Calculated properties

crystal & space group & system & method & remark & result \\
\hline
bare Al(111) substrate & - & ordered monolayer of the amine C12H27N (R-NH2 → RNH2*, R = dodecyl), 3.63 molecules per nm², 1 per cell & r²SCAN+rVV10 on rev-vdW-DF2 geometries & not checked against measurements & work function of the unfunctionalized surface 4.17 eV \\
HF$_2$⁻ attack on an AlF$_2$(H$_2$O)-OAl(OH)$_2$(H$_2$O) cluster representing Al$_2$O$_3$ with Al–O bond rupture in aqueous medium & - & 3 further explicit waters, etchant at 1 mol/L, a path on which the metal first binds the new group & LC-ωPBE-D3(BJ)/SMD//B3LYP-D4 & this method missed its lab check; the change with temperature is unreliable; the metal has fewer neighbors than in many solids, so may react far more easily than its film; the metal may hold too few waters; ωB97M-V's barriers on metals are below measured ones; forms with a further bridge, which can be much lower, were left out & log10 of the Eyring rate constant per bond (s⁻¹) at 80 °C and 1 M etchant 7.4 \\
gaseous CoCp(CO)(NCMe) & - & name: (acetonitrile)(carbonyl)(cyclopentadienyl)cobalt & PBE0-D3(BJ)//ωB97X-D3(BJ) & a ground state's spin is unsure & triplet energy relative to the singlet (without ZPE) 0.09 eV \\
gas-phase protolysis MoO2(acac)2 + H2O2 → MoO2(acac)(OOH) + Hacac & - & Hacac: acetylacetone (enol), acac: acetylacetonate & ωB97X-D3(BJ) & - & 298 K reaction entropy at 1 bar 28.6 J/(mol K); reaction zero-point energy change ΔE$_{ZPE}$ 2.8 kJ mol⁻¹ \\
Al(CH$_3$CH(CH$_2$)CH$_3$)(Cp)* → Al(Cp)* + CH$_3$CH(CH$_2$)CH$_3$* on Al/Ru-terminated RuAl(110) & - & - & harmonic transition-state theory on RPBE//rev-vdW-DF2 & an adsorbate's ring lies on the surface, and has nearly left its metal; the barrier may be far too high, as the top wasn't joined to the reactant; no saddle, as the path falls straight to the products & log10 of the forward rate coefficient in s⁻¹ at 200 °C 1.6; log10 of the forward rate coefficient in s⁻¹ at 300 °C 3.5; log10 of the forward rate coefficient in s⁻¹ at 400 °C 4.9; base-10 logarithm of the per-site reverse rate constant in s⁻¹ at 300 °C and unit coverages 7.9 \\
bare GaAs (110) substrate & - & surface Ga atom (bonded to 3 As, and to C of the adsorbate; 0.1 Å below the adsorbate-free surface's top heavy atom) beside reacted GaEt3 (split into C4H10Ga (on As) and C2H5 (on Ga)), coverage 0.74 per nm² & PBEsol ΔSCF on r²SCAN+rVV10 geometries & its lab check passed, but had no case like this; other products may be lower & Ga 2p3/2 chemical shift referenced to the substrate's own Ga 2p3/2 line -0.37 eV \\
Si(110) surface with each topmost Si atom bonded to one H atom & - & etch step (*Si)(*SiH)2SiI + HI(g) → (*SiH)2SiI2 + *SiH (HI breaking the Si-Si back bond), 1.25 nm² cell & HSE06-D3(BJ)//r²SCAN+rVV10 & r2SCAN+rVV10 missed its lab check on barriers & E$_{act}$ (adsorbed reactants → TS) 2.51 eV; TS energy relative to isolated reactants 2.24 eV; reverse activation energy 2.57 eV; E$_a$,overall (largest value of later-state energy minus earlier-state energy) 2.51 eV \\
zinc-blende InP & F-43m & Mg on In's site next to O on P's site, in its lowest form at each charge & r²SCAN & - & lowest eigenvalue of the elastic dipole tensor in charge state 0 (positive for lattice expansion) -11.5 eV; intermediate eigenvalue of the elastic dipole tensor in charge state 0 (positive for lattice expansion) -11.5 eV; highest principal component of the elastic dipole tensor, P$_{max}$ (charge state 0, positive for expansion of the host) -11.2 eV \\
Zn_Hf point defect close to the interface of amorphous HfO$_2$ on amorphous InGa$_3$Zn$_2$O$_8$ & - & 5.6 Å into the amorphous HfO2 from interface 2, at a site bonded to 7 O & r²SCAN & one site in one model; the glass itself may hold the carrier; includes a wider rearrangement of the stack; involves a charge at which the stack's own anions bond to each other; not converged with the cell's size; the same calculation in HSE06 missed its lab check & E$_t$ − E$_v$ (0/-2), a-InGa$_3$Zn$_2$O$_8$ 0.42 eV \\
the second transition state in the aqueous oxidation of the Si-Si bond of SiF3-SiF3 (a cluster model of silicon) by H2O2 & - & 3 further explicit waters, etchant at 1 mol/L, multistep oxidation & ωB97M-V/SMD//B3LYP-D4 & - & Si-Si Wiberg bond order (bond to the leaving group) 0.84; IAO partial charge of the central Si 1.61 e; IAO charge on the leaving Si 1.61 e \\
the reaction H2O2* → 2 OH* on Ir(111) precovered with 2.9 PF3 per nm² & - & 1.03 nm² cell & rev-vdW-DF2 & this method missed its lab check on clean surfaces' barriers; any barrier to entering the layer is left out & TS energy vs. gas-phase reactant -0.64 eV \\
sapphire (aluminum oxide) & - & interstitial Ta atom, in its lowest form at each charge & DD-r²SCAN & not checked against measurements & defect relaxation volume in charge state +1 at E$_F$ = E$_{VBM}$ 21.9 Å³; trace of the relaxation volume tensor for q = +1, E$_F$ at the CBM 30.0 Å³ \\
a regular Si-N bond near the interface of nitrided SiO2 on the polar faces of 4H-SiC & - & 1.2 Å into the 4H-SiC from interface 2, the C face, (000-1), of 4H-SiC against nitrided SiO2, total charge 0, reaction: Si-N + H2 → Si-H + H-N & r²SCAN + harmonic transition-state theory & one path at one site in one model; only H's modes are counted; no tunnelling; not checked against measurements & forward kinetic isotope effect, k$_H$/k$_D$, at 125 °C 1.6; forward kinetic isotope effect, k$_H$/k$_D$, at 400 °C 1.8; reverse H/D kinetic isotope effect at 125 °C 4.2; reverse H/D kinetic isotope effect at 400 °C 2.5 \\
Ti(N(CH3)2)4 adsorbed on Si-terminated C54-TiSi2(111) precovered with 3.9 N(CH3)2 per nm² & - & 1.82 nm² cell & optB88-vdW//rev-vdW-DF2 & the same calculation in rev-vdW-DF2 missed its lab check on clean surfaces; the search may have missed a lower arrangement of the layer; it binds differently on the clean surface & adsorption energy penalty vs. the clean surface (positive = weaker binding) 1.12 eV \\
amorphous ternary oxide containing gallium and zinc in a mole ratio of 1 to 2 & - & Zn atom (with a share of the trapped electrons; neighbours O at 1.94, 2.00 and 2.09 Å; nearest metal Ga at 2.40 Å; 4.02 Å from the defect) at interstitial H (charge -1; as a hydroxyl; nearest metals Zn at 2.2 Å, Zn at 2.4 Å, Zn at 2.5 Å, Zn at 2.6 Å and Zn at 2.7 Å) & HSE06 ΔSCF on r²SCAN geometries & not checked against measurements; a learned potential made the glass; metals trap two of the electrons, and in HSE06 such forms are almost never as stable as charge +1; includes a lasting rearrangement of the glass; without the cell's charged background, about 0.2 eV higher per unit of positive charge & XPS chemical shift ΔE$_b$ of the Zn 2p level relative to its mean in the defect-free film -0.53 eV \\
gas-phase reaction LaCp2(NH2) → LaCp2 + NH2 & - & - & a collision-limit estimate on ωB97M-V//PBE0-D3(BJ) & not checked against measurements & common logarithm of an upper bound on the high-pressure-limit rate constant in s⁻¹ at 200 °C -26.8; common logarithm of an upper bound on the high-pressure-limit rate constant in s⁻¹ at 300 °C -19.1; common logarithm of an upper bound on the high-pressure-limit rate constant in s⁻¹ at 400 °C -13.6 \\